| Crystal | Space group | System | Theory | Work function [eV] |
|---|---|---|---|---|
| (100)-oriented CrIr2Rh surface | #119 | film thickness 7.5 Å | r2SCAN+rVV10 | 5.06 |
| (100)-oriented Y3GeTe2 surface | #71 | film thickness 6.3 Å | r2SCAN+SOC | 3.33 |
| (110)-oriented Ti2Mo2Ru surface | #139 | film thickness 8.7 Å | rMS-RPBEl | 4.30 |
| (11-20)-oriented V2Ru3Ge2 surface | #160 | film thickness 6.2 Å | r2SCAN+SOC | 4.56 |
| YAuIn | P-62m | (10-10) surface, 13.2 Å film | GGA-PBEsol | 3.60 |
| Ni2CuAl2 | R3m | (11-20) surface, 8.0 Å film | r²SCAN | 4.40 |
| HfTaN | P4/nmm | (100) surface, 4.9 Å film | r2SCAN+D3(BJ)+SOC | 3.30 |
| (10-10)-oriented YAlSi surface | #189 | film thickness 18.1 Å | rMS-RPBEl | 2.89 |
| (11-20)-oriented Au2Sb surface | #194 | film thickness 10.4 Å | GGA-PBEsol | 4.78 |
| (110)-oriented Ca4LaSe5 surface | #139 | film thickness 8.9 Å | r²SCAN | 2.31 |
| (110)-oriented MoPt2Ge3 surface | #26 | film thickness 10.1 Å | r²SCAN | 4.78 |
| (11-20)-oriented ZnNbF6 surface | #149 | film thickness 12.5 Å | HSE | 5.28 |
| SrAg2InGa | Imm2 | (010) surface, 8.9 Å film | HSE | 3.44 |
| BaAg2 | P6/mmm | (11-20) surface, 14.4 Å film | HSE | 2.85 |
| NbAlC | P4/nmm | (110) surface, 6.6 Å film | GGA-PBEsol | 3.80 |
| Ti2MoAl | - | (110)-oriented slab, thickness ≈ 14 Å, Ta substituted for the outermost Ti | r²SCAN | 4.96 |